DFT results

We ran hybrid DFT (HSE06) on a Ge dangling bond (backed by three O) with As in place of the Ge near the interface of GeO2 on Ge(001) (3.6 Å into the amorphous GeO2 from interface 2) (remark: one site in one model; a nearby site is lower; a lower state of another sort isn't counted; not checked against measurements) and found that its passivation reaction energy (negative if exothermic) exchanging atoms with grey As and Ge (Fermi level at mid-gap of Ge) is -0.55 eV.